Within PBE0-D3(BJ)//ωB97X-D3(BJ), O⁻ formation from gaseous TiOBr by electron-induced ion-pair dissociation, leaving TiBr⁺ (remark: not checked against measurements) is found to have a minimum energy thermochemically required for the reaction at 0 K of 12.43 eV.
The initial uptake of trichloro(cyclopentadienyl)hafnium with no inhibitor on bare Cu(111) surface relative to amorphous TiO2 with 4.1 OH nm⁻² (precursor at 10 Pa) was studied in transition-state theory on optB88-vdW//r²SCAN+rVV10 (no better than guessing on published processes) (remark: r2SCAN+rVV10 missed its lab check on sticking probabilities; first steps on ideal surfaces, not a film's selectivity; one patch of a glass that a learned potential made; the limits are for a further step that takes 1 s or no time; this approach missed its lab check on selectivity), where its lower limit of log10 of the uptake-rate ratio Cu(111)/TiO2 at 150 °C equals -8.9, its lower limit of log10 of the uptake-rate ratio Cu(111)/TiO2 at 250 °C equals -10.6, its lower limit of log10 of the uptake-rate ratio Cu(111)/TiO2 at 350 °C equals -11.7, its upper bound of log_10(r_Cu(111)/r_TiO2), r = uptake rate, at 150 °C equals 0.0, its upper bound of log_10(r_Cu(111)/r_TiO2), r = uptake rate, at 250 °C equals -0.3 and its upper bound of log_10(r_Cu(111)/r_TiO2), r = uptake rate, at 350 °C equals -0.8.
A surface O atom (bonded to Hf, and to W of the adsorbate; 0.9 Å below the adsorbate-free surface's top heavy atom) beside intact adsorbed WF6 on amorphous HfO2 with 6.7 OH groups/nm² (coverage 0.84 per nm²) was studied in PBEsol ΔSCF on r²SCAN+rVV10 geometries (remark: its lab check passed, but had no case like this; one small patch, and a learned potential made the glass; partly dissociated, with a bond stretched by over 18%; a bond of the surface opens), where its O 1s core-level binding energy (CLBE, from the surface's pre-adsorption vacuum level, aligned to one measured peak) equals 535.92 eV and its XPS chemical shift of O 1s from the substrate component equals 1.41 eV.
the aqueous conversion of [Co(C6H6O7)(H2O)3] (octahedral, quartet, ligand bound by 1 alcohol OH and 2 carboxyl O, protonated at carboxyl O and coordinated alcohol O) to [Co(C6H6O7)(H2O)5] (octahedral, quartet, ligand bound by 1 carboxyl O, protonated at alcohol O and carboxyl O) (balanced by liquid water; ligand, in any protonation state: citrate) was studied in r²SCAN-D4/SMD//B3LYP-D4 with no outer waters (remark: not checked against measurements), where its standard-state Gibbs free energy change (25 °C) equals 10.2 kJ/mol.